Calculated properties

| crystal | space group | system | functional | remark | result |
|---|---|---|---|---|---|
| MgCd2WO6 | R3 | - | evGW0@r2SCAN | doubtful: differences from other cells or methods may come from unequal k-meshes, smearings or other settings | theoretical min. direct gap 4.065 eV |
| AlB₂P₃ | P3m1 | at 10 GPa | r2SCAN meta-GGA | - | DOS within ~0.4 eV of E_F 0.085 states/eV per atom |
| WPtNi | P4/nmm | - | GAM | - | E_f -0.02 eV atom⁻¹ |
| MnSn | P6/mmm | - | HSE06 hybrid DFT | doubtful | cell volume per atom 22.7 A^3/atom |
| Cd₂SnSiAsSb₃ | P1 | - | HSE06 hybrid DFT | - | hole conductivity effective mass (directional harmonic mean) 0.093 mₑ; ΔE_mix vs. C2 Cd₂Sn₂AsSb₃ and C2 Cd₂Si₂AsSb₃ 2.183 meV per atom |
| Ti₃Cu₂ | I4/mmm | on the lattice of Zr3Cu2 | EAM (force field) | - | lowest optical phonon frequency at Γ (imaginary shown as negative) 106.6 cm^-1 |
| RuRh₃ | Pm3̄m | - | HSE06 hybrid DFT | - | theoretical band gap E_g 0.00 eV |
| Li₂SrGeSe₂S₂ | Fmm2 | - | HSE06 hybrid DFT | - | volumetric mass density 3.646 g/cm3; average nearest-neighbour interatomic distance 2.442 angstrom; unit cell dimension a 9.345 angstrom; b-axis length 9.659 angstrom; unit-cell edge length c 7.996 angstrom; Sr-site bond length averaged over the 8 nearest neighbours 3.220 angstrom |
| LiMg₂Hf₃Ir₆ | Immm | - | r2SCAN+rVV10 | - | theoretical band gap E_g 0.00 eV |
| LiCrSe₂ | R3m | - | r2SCAN+rVV10 | - | E_f -1.07 eV atom⁻¹ |
| Li₃TaTe₄ | P4̄3m | - | PET-OMat-S (machine-learned potential) | - | cell volume per atom 37.0 A^3/atom |
| ordered PbSe₀.₅S₁.₅ | Fmm2 | - | DFT-LDA | doubtful: the cell and its end members may not have kept one structure | ΔE_mix vs. I4/mcm PbSe₂ and I4/mcm PbS₂ 16.37 meV per atom |
| Ba2TaSnO6 | P4/mmm | +1.5% uniaxial strain along [110], other dimensions held | DFT (PBEsol) | without LO-TO splitting | top zone-centre optical mode 656 cm^-1 |
| AuAsO₄ | I4̄ | - | r2SCANh | - | theoretical band gap E_g 3.30 eV |
| SrGa₂Si₂ | P3̄m1 | - | PET-OMat-S (machine-learned potential) | doubtful: the cell is unstable against strain in DFT | K_0 49 GPa |
| CaHgO₂ | P6₃/mmc | - | PET-OMAD-S (machine-learned potential) | - | cell volume per atom 17.0 A^3/atom |
| ordered Mg₀.₅Zn₀.₅Te | P4̄m2 | -1.5% biaxial strain in the (001) plane | r2SCAN meta-GGA | - | lowest optical phonon frequency at Γ (imaginary shown as negative) 43.34 cm^-1; average electronic part of the relative permittivity 6.241; zero-frequency electronic refractive index (directional average) 2.498; Δn (n_e − n_o) -0.026 |
| Sr₂AuP | Fm3̄m | - | MS2 | - | theoretical band gap E_g 0.71 eV |
| In₃Al₃P₅Bi | Cm | - | PET-OMat-S (machine-learned potential) | - | E_f -0.28 eV atom⁻¹ |
| Ba₂CdH₆ | Fm3̄m | - | RPA@r2SCAN | - | E_f -0.33 eV atom⁻¹ |
| ordered Ge₀.₇₅Sn₀.₂₅O₂ | P2/m | - | r2SCAN meta-GGA | - | K_0 241 GPa |
| BaCdPt₂In | F222 | - | AM05 | - | E_f -0.55 eV atom⁻¹ |
| Cu₂CoBr₄ | I4̄2m | - | r2SCANh | - | cell volume per atom 25.4 A^3/atom |
| CdHg2Zn2Se5 | R3m | - | PET-OMAD-S (machine-learned potential) | - | Hill shear modulus 17.86 GPa; modulus of elasticity (Hill average) 48.27 GPa; C11 75.07 GPa; C12 42.37 GPa; C13 38.83 GPa; C33 98.52 GPa |
| TiAl₂ | Cmmm | - | HSE06 hybrid DFT | without LO-TO splitting | top zone-centre optical mode 355 cm^-1 |
| RuCoPbO₆ | P312 | at 8 GPa | DFT-LDA | - | magnetization M 0.00 μB/atom |
| In₃Al₂N₃P₂ | R3m | - | PET-OMat-S (machine-learned potential) | - | lowest optical phonon frequency at Γ (imaginary shown as negative) 35.50 cm^-1 |
| Al₃NPAs | P3m1 | -1% uniaxial strain along [1-100] | PET-OMAD-S (machine-learned potential) | - | cell volume per atom 17.5 A^3/atom |
| Hf3STe3Se2 | P1 | - | DFT-LDA | - | DOS within ~0.2 eV of E_F 0.166 states/eV per atom |
| BaPd2Si | R-3m | - | BEEF-vdW | - | E_f -0.65 eV atom⁻¹ |
| Pb₇SnSe₈ | Fm3̄m | - | HSE06 hybrid DFT | - | E_f -0.58 eV atom⁻¹ |
| Ag₂ZnSnS₃Se | Cm | - | r2SCAN meta-GGA | - | volumetric mass density 5.039 g/cm3; average nearest-neighbour interatomic distance 2.422 angstrom; unit cell dimension a 7.914 angstrom; b-axis length 7.780 angstrom; unit-cell edge length c 7.313 angstrom; β (conventional cell) 122.7 degrees |